DFT results

Calculations on ScGaAlP3 in C222 with DFT-HSE06 (remark: doubtful) yield a direction-averaged hole mass m$_{h}$ (harmonic mean) of 0.688 m₀.

With r²SCAN+SOC, we obtain for SnRh$_{2}$Ba in No. 194 a calculated bandgap of 0.0 eV.

With DFT-HSE06, we obtain for the (101) surface of Ga$_{3}$Nb$_{5}$ in No. 140 (11.3 Å film) (remark: doubtful: it includes the strain energy of another functional's geometry) a surface energy of 2.3 J/m^2.

With r²SCAN+D3(BJ)-ATM, we obtain for F substituting for O (site 1 of 2) in MgBi2O6 in P42/mnm (1 in 24) a substitution energy of -1.9 eV.

Calculations on the (110) surface of Zn$_{4}$Ag in No. 87 (13.0 Å film) with DFT-r2SCAN yield an E$_{vac}$ − E$_{F}$ of 4.2 eV.

With DFT (LDA), we obtain for Ag$_{2}$Mg$_{6}$Sr in No. 123 a density of electronic states g(E) within roughly 0.4 eV on either side of the Fermi level of 0.429 states/eV per atom.

Calculations on the (0001) surface of Sc$_{2}$Te$_{3}$ in No. 167 (9.9 Å film) with DFT-PBEsol yield an electron affinity χ of 4.8 eV.

Calculations on the (001) surface of Rh$_{2}$Ru in No. 139 (17.0 Å film) with DFT-HSE06 yield a density of electronic states g(E) within roughly 0.2 eV on either side of the Fermi level of 0.813 states/eV per atom.

Calculations on a neutral Sc vacancy (site 4 of 4) in YSc4InN6 in Pm (24-atom cell) with DFT-r2SCAN (remark: doubtful: the moment doesn't fit the electron count, so bands are partly filled on this k-mesh) yield a total spin moment per cell of 2.725 μB and a largest single-site spin moment (m$_{max}$) of 0.531 μB.

With HSEsol, we obtain for the (11-20) surface of CoPtNi3 in R3m (7.7 Å film) a magnetic moment per atom of 1.0 Bohr magnetons per atom.

Calculations on the (001) surface of InPt$_{6}$Mg$_{5}$ in No. 71 (12.5 Å film) with DFT-PBEsol yield a surface energy of 1.7 J/m^2.

Calculations on Au2Ag8In in C2/m with PET-OMat-S (machine-learned potential) yield a ΔE$_{f}$ of -0.1 eV per atom.

Calculations on KAsSeO$_{6}$ in No. 149 with MS-B86bl (remark: doubtful: it includes the strain energy of another functional's geometry) yield a ΔE$_{f}$ of -1.0 eV per atom.

Calculations on Cu$_{2}$LaP$_{2}$ in No. 139 with PET-MAD-S 1.6 (machine-learned potential) yield a V/N of 17 Å^3/atom.

Calculations on Al$_{2}$MgGeO$_{6}$ in No. 15 with DFT-PBEsol yield a lowest q = 0 optical phonon frequency ν$_{opt}$ (minus sign if imaginary) of 91.60 cm^-1.

With DFT-HSE06, we obtain for the (110) surface of BeO in F-43m (10.8 Å film) an average nearest-neighbour interatomic distance of 1.599 Å, a distance between the top and bottom atomic planes of the slab of 9.330 Å and a minimum interatomic distance of 1.523 Å.

With DFT-PBEsol, we obtain for VCrTlI$_{6}$ in No. 149 a magnetic moment per atom of 0.7 Bohr magnetons per atom.

With r²SCAN+D3(BJ)-ATM, we obtain for Pd$_{2}$GeO$_{6}$ in No. 12 a ΔE$_{f}$ of -0.9 eV per atom.

With DFT (LDA), we obtain for a slab model of the (100) surface of Rb$_{2}$PBr$_{5}$ (about 12 Å thick (on the ordered crystal's own axes), with Cl for the outermost Br) an ionization potential (IP) of 5.5 eV.

Calculations on Zr$_{4}$AsN$_{2}$S in No. 187 with PET-OMat-S (machine-learned potential) yield a lowest q = 0 optical phonon frequency ν$_{opt}$ (minus sign if imaginary) of 100.6 cm^-1.

With DFT-PBEsol, we obtain for a V$_{Zn}^{×}$ center in Zn$_{4}$NbTi in No. 216 (24-atom cell, from the pure elements) a ΔE$_{f}$ of 1.8 eV.

Calculations on the (10-11) surface of UB2 in P6/mmm (11.0 Å film) with DFT-r2SCAN yield a density of electronic states g(E) within roughly 0.2 eV on either side of the Fermi level of 0.995 states/eV per atom.

Calculations on a Cs$_{Ba}$ center (site 1 of 2) in ZnBa$_{2}$O$_{3}$ in No. 15 (1 in 8) with DFT-r2SCAN yield a cell parameter a of 5.811 Å, a lattice constant b of 11.51 Å, a c lattice constant of 12.75 Å, an average nearest-neighbor distance at the 6-coordinate dopant site of 2.980 Å and a ΔV/V (per-atom volumes) of 1.959 %.

With DFT-HSE06, we obtain for InGa4P4As in Cm a minimum interatomic distance of 2.353 Å.

With DFT-HSE06, we obtain for a V$_{B}^{×}$ center (site 2 of 3) in InB$_{3}$N$_{4}$ in No. 156 (32-atom cell) a calculated largest spacing between adjacent energy levels near the Fermi level of 1.378 eV and a calculated energy of the lowest unoccupied state relative to the highest occupied state of 0.000 eV.

With DFT-PBEsol, we obtain for the (101) surface of IrTi$_{2}$Ge$_{2}$ in No. 128 (9.6 Å film) a density of electronic states g(E) within roughly 0.2 eV on either side of the Fermi level of 0.632 states/eV per atom.

With DFT-r2SCAN, we obtain for a Se$_{Te}$ center in ScSbTe in No. 139 (1 in 10) a cell parameter a of 4.159 Å, a c lattice constant of 17.72 Å, an average nearest-neighbor distance at the 5-coordinate dopant site of 2.944 Å and a ΔV/V (per-atom volumes) of -0.925 %.

With rev-vdW-DF2, we obtain for the (001) surface of Sn$_{2}$Pd$_{4}$La in No. 136 (6.3 Å film) (remark: doubtful: it includes the strain energy of another functional's geometry) a surface energy of 1.3 J/m^2.

Calculations on the (100) surface of SrRuSi2 in P21/m (9.0 Å film) with HSE12s yield an E$_{vac}$ − E$_{F}$ of 2.4 eV.

Calculations on SmRh<sub>2</sub>B<sub>2</sub>C in I4/mmm with DFT-r2SCAN yield a V/N of 13 Å^3/atom.

With DFT-HSE06, we obtain for a Sn$_{In}^{×}$ center in MoSnIn$_{2}$O$_{8}$ in No. 65 (24-atom cell) a calculated largest spacing between adjacent energy levels near the Fermi level of 0.989 eV, a calculated energy of the lowest unoccupied state relative to the highest occupied state of 0.711 eV, a total spin moment per cell of 1 μB and a largest single-site spin moment (m$_{max}$) of 0.839 μB.

Calculations on a W$_{Ti}$ center in anti-rutile Ti$_{2}$N (1 in 16) with PBEsol+DMFT yield a largest screened d-shell local moment in the paramagnetic phase of 0.102 μB and a max. instantaneous d moment of 1.560 μB.